interstitial H near the interface of SiO2 on 4H-SiC(1-100), 2.9 Å into the 4H-SiC from interface 1, bonded to 1 C + 1 Si at charge +1, bonded to 3 Si at charge -1
functional: TASK
remark: one site in one model; shallow levels aren't counted; its depth differs with its charge
stable charge state at the VBM of 4H-SiC: 1 e
q at E<sub>F</sub> = E<sub>CBM</sub> (4H-SiC): -1 e